LaAu3Al4 (P4/mmm) was studied in r²SCAN, where its N(EF) equals 0.44 per eV per atom.
La8Mg2Al (C2/m) was studied in r²SCAN, where its N(EF) equals 1.03 per eV per atom.
Ba5Pt2AlO11 (Pnma) was studied in r²SCAN, where its N(EF) equals 0.35 per eV per atom.
La₂YRhPd₂Sn₃ (Amm2) was studied in r²SCAN, where its N(EF) equals 0.36 per eV per atom.
LaPd₂Si₃ (I4/mmm) was studied in r²SCAN, where its N(EF) equals 0.47 per eV per atom.
Within r²SCAN, La₂CuZnSi₂ (P6̄m2) is found to have a N(EF) of 0.73 per eV per atom.
Within r²SCAN, SrIr₂In₃ (Cmcm) is found to have a N(EF) of 0.45 per eV per atom.
ScPt₂Au (P4/mmm) was studied in r²SCAN, where its N(EF) equals 0.078 per eV per atom.
Within r²SCAN, AuSb2As (R-3m) is found to have a N(EF) of 0.43 per eV per atom.
Ba₂RhAs (Amm2) was studied in r2SCAN+rVV10, where its N(EF) equals 0.17 per eV per atom.
Within r²SCAN, Sc₄PS₄ (I4/m) is found to have a N(EF) of 0.28 per eV per atom.
Y₆As₂P₃Se (C2/m) was studied in r²SCAN, where its N(EF) equals 0.16 per eV per atom.
Y₈AuGe₃Te₄ (R3̄m) was studied in r2SCAN+rVV10, where its N(EF) equals 0.46 per eV per atom.
Within r²SCAN, MgRhAs (P4/nmm) is found to have a N(EF) of 0.49 per eV per atom.
Within r²SCAN, ordered W₀.₅Mo₀.₅B (Pmc2₁) is found to have a N(EF) of 0.46 per eV per atom.
Within r²SCAN, NiCu (P-3m1) is found to have a N(EF) of 0.88 per eV per atom.
Ba₂Zn₂Ga (C2/m) was studied in r²SCAN, where its N(EF) equals 0.76 per eV per atom.
Within r²SCAN, Ca₅Ge₄ (C2/m) is found to have a N(EF) of 0.27 per eV per atom.
Ba₂Cu₄GaGe₃ (P4̄m2) was studied in r²SCAN, where its N(EF) equals 0.48 per eV per atom.
Within r²SCAN, Ta₄MoIr₅ (P4/mmm) is found to have a N(EF) of 0.70 per eV per atom.
Au₂Ga₂Bi (I4/mmm) was studied in r²SCAN, where its N(EF) equals 0.37 per eV per atom.
SiAsPo3 (R-3) was studied in r2SCAN+rVV10, where its N(EF) equals 0.001 per eV per atom.
Within r²SCAN, Pr₂Ni₅B₄ (C2/m) is found to have a N(EF) of 0.47 per eV per atom.
Ta₂Pd₆Pt (C2/m) was studied in r²SCAN, where its N(EF) equals 0.48 per eV per atom.
Within r²SCAN, Ca₂Au₃Ga₄Bi (P4̄m2) is found to have a N(EF) of 0.31 per eV per atom.
Ba₂Au₂In (C2/c) was studied in r²SCAN, where its N(EF) equals 0.62 per eV per atom.
Within r²SCAN, Sc₂Al₃Ge (R3̄m) is found to have a N(EF) of 0.31 per eV per atom.
Within r²SCAN, W2CrRh9 (P4/mmm) is found to have a N(EF) of 0.72 per eV per atom.
LaIrPd (Imma) was studied in r²SCAN, where its N(EF) equals 0.59 per eV per atom.
La6CoPtIn2 (P-1) was studied in r²SCAN, where its N(EF) equals 0.74 per eV per atom.
Y₅PtIn₄ (P4/mmm) was studied in r²SCAN, where its N(EF) equals 0.54 per eV per atom.
Within r²SCAN, CaAu5 (F-43m) is found to have a N(EF) of 0.25 per eV per atom.